First-principles data

Zr₅Si₃B (P6₃/mcm, hexagonal) was studied in r2SCAN, where its density equals 5.80 g/cm³, its energy above competing phases equals 79 meV/atom, its cohesive energy equals 6.28 eV/atom and its states at Fermi level equals 0.61 per eV per atom. A (201) slab of BaPd₂Bi (Pnma, orthorhombic) was studied in r2SCAN, where its work function equals 3.28 eV. Mg₃TeO₆ (R3̄, rhombohedral) was studied in r2SCAN, where its energy of formation equals -2.37 eV per atom. A (101) slab of Zr₂CuSi₂ (C2/m, monoclinic) was studied in r2SCAN, where its surface energy equals 2.03 J/m². Within r2SCAN, from the optical spectrum, Sc₂ZnN (Cmcm, orthorhombic) is found to have a plasma energy of the free electrons of 2.91 eV. FeCoP (Pnma) was studied in r2SCAN, where its shear modulus equals 107 GPa and its Young's modulus equals 270 GPa. Hf2PtCu (Fm-3m) was studied in r2SCAN, where its energy of formation equals -0.58 eV per atom. Within r2SCANh, Tb3AuO6 (P-1) (remark: 4f levels left out) is found to have a calculated least direct gap of 3.29 eV and a calculated band gap with spin-orbit coupling of 3.20 eV. YMoO₃ (Pnma, orthorhombic) was studied in Boltzmann equation in the hybrid HSE06 (remark: without scattering by spins), where its ratio of the best direction's lattice thermal conductivity to the worst's at 300 K by the Boltzmann equation in HSE06 equals 1.50, its lattice thermal conductivity in its worst direction at 300 K by the Boltzmann equation in HSE06 equals 2.08 W/(m K) and its mean lattice thermal conductivity at 300 K by the Boltzmann equation in HSE06 equals 2.46 W/(m K). Within a calculation of effective masses (r2SCAN on HSE06's structure, without spin-orbit coupling), SbSe₂ (C2/m, monoclinic) is found to have a density-of-states mass of the electrons of 0.64 mₑ, a density-of-states mass of the holes of 1.13 mₑ, a mean hole mass of 0.40 mₑ, an electrons' least distance to the next band, among the states near their edge of 0.17 eV, an electron mass in the lightest direction of 0.19 mₑ and an electron mass in the heaviest direction of 1.30 mₑ. Rb2VO3 (Cmcm) was studied in r2SCAN+U, with HSE06's ε∞, where its highest vibration at Γ, with the longitudinal shift equals 871 cm⁻¹ and its largest principal refractive index equals 1.89. LaPt2B2C (I4/mmm) was studied in r2SCAN, where its energy of formation equals -0.72 eV per atom. Within r2SCAN, Cu₂ZnSiTe₃S (Cm, monoclinic) is found to have a shear modulus of 30 GPa and a Young's modulus of 77 GPa. CdZn₃Te₄ (P4̄3m, cubic) was studied in a calculation of effective masses (r2SCAN on HSE06's structure, without spin-orbit coupling), where its distance from the electrons' edge to the other spin's equals 0.00 eV, its electrons' distance to the next band at their edge equals 1.07 eV, its holes' least distance to the next band, among the states near their edge equals 0.00 eV, its hole mass in the lightest direction equals 0.57 mₑ, its hole mass in the heaviest direction equals 0.57 mₑ and its distance from the holes' edge to the other spin's equals 0.00 eV. Nb3Te2 (I4/mmm) was studied in r2SCAN, intrinsic part, bands filled at 300 K, where its spin Hall conductivity in r2SCAN with the spin along its own flow equals 188 ħ/e S/cm and its spin Hall conductivity in r2SCAN equals 5 ħ/e S/cm. GdTb(PO₄)₂ (I4̄m2, tetragonal) was studied in HSE06 (remark: 4f levels left out), where its calculated least direct gap equals 7.82 eV.